{"formula": "Ga3 V13", "sg": "Amm2", "xc": "r²SCAN", "max. atomic-sphere spin moment ms [Bohr magnetons]": 1.47}
{"formula": "Cu1 F8 Zn2", "sg": "P-1", "xc": "r2SCAN+rVV10", "max. atomic-sphere spin moment ms [Bohr magnetons]": 0.57}
{"formula": "SrF3", "sg": "P21/m", "xc": "r²SCAN", "max. atomic-sphere spin moment ms [Bohr magnetons]": 0.46}
{"formula": "Al2 Mn1 Mo1", "sg": "P4mm", "xc": "r²SCAN", "max. atomic-sphere spin moment ms [Bohr magnetons]": 0.42}
{"formula": "Mg1 Mn4 P2", "sg": "Cmmm", "xc": "r²SCAN", "max. atomic-sphere spin moment ms [Bohr magnetons]": 3.33}
{"formula": "Cu3 O4 Ti1", "sg": "Pnnm", "xc": "r2SCAN+U", "max. atomic-sphere spin moment ms [Bohr magnetons]": 0.68, "altermagnetic stabilisation energy, min E_other − min EAM [meV per magnetic atom]": -2.1}
{"formula": "K4 Np1 S5", "sg": "I4/m", "xc": "r2SCAN+rVV10", "max. atomic-sphere spin moment ms [Bohr magnetons]": 1.74}
{"formula": "Ag1 Bi1 Fe2 O8", "sg": "P1", "xc": "r2SCAN+U", "max. atomic-sphere spin moment ms [Bohr magnetons]": 3.79}
{"formula": "As2 Ni2 U1", "sg": "P4/nmm", "xc": "r²SCAN", "max. atomic-sphere spin moment ms [Bohr magnetons]": 2.43}
{"formula": "Sr3LaMn2Ti2O12", "sg": "R-3m", "xc": "r2SCAN+U", "max. atomic-sphere spin moment ms [Bohr magnetons]": 2.96}
{"formula": "Ag1 F7 Rb3", "sg": "P4/mbm", "xc": "r²SCAN", "max. atomic-sphere spin moment ms [Bohr magnetons]": 0.40, "altermagnetic stabilisation energy, min E_other − min EAM [meV per magnetic atom]": -0.7}
{"formula": "Co1 Ta1", "sg": "Pnma", "xc": "r²SCAN", "max. atomic-sphere spin moment ms [Bohr magnetons]": 0.98, "altermagnetic stabilisation energy, min E_other − min EAM [meV per magnetic atom]": -46}